With MACE-MPA-0 (machine-learned potential), we obtain for In3GeBi (P21/m) (remark: without LO-TO splitting) a highest-frequency Γ mode without LO–TO splitting of 134 cm-1.
Calculations on MnS (I-4m2) with HSE06 hybrid DFT yield a total magnetic moment per atom of 0.00 Bohr magnetons per atom.
With r2SCAN meta-GGA, we obtain for Co2Sn3 (P-4c2, #116) (+2% biaxial strain in the (001) plane) a theoretical band gap of 0.00 eV.
Calculations on Ti2ZrMoSe8 (C2/m, #12) (+3% biaxial strain in the (100) plane) with HISS yield a total magnetic moment per atom of 0.18 Bohr magnetons per atom.